DFT results

Compound; Space group; Method; Calculated bandgap energy [eV]
Hf2NbNi4Ge4; Immm; HISS; 0.0